[r2SCAN + spin-orbit coupling] TlAcTeO6 [P-31c]: valence spin splitting = 0.00 meV, valence spin splitting coefficient α = 0.00 eV Å, conduction spin splitting = 0.00 meV, conduction spin splitting coefficient α = 0.00 eV Å
[r2SCAN + spin-orbit coupling] C2H10MoN2O10S2 [C2/c]: valence spin splitting = 0.00 meV, valence spin splitting coefficient α = 0.00 eV Å, conduction spin splitting = 0.00 meV, conduction spin splitting coefficient α = 0.00 eV Å
[r2SCAN + spin-orbit coupling] Li2Ag2ZnF6 [C2/m]: valence spin splitting = 0.00 meV, valence spin splitting coefficient α = 0.00 eV Å, conduction spin splitting = 0.00 meV, conduction spin splitting coefficient α = 0.00 eV Å
[r2SCAN + spin-orbit coupling] Tl2SrThCl8 [Pmmm]: valence spin splitting = 0.00 meV, valence spin splitting coefficient α = 0.00 eV Å, conduction spin splitting = 0.00 meV, conduction spin splitting coefficient α = 0.00 eV Å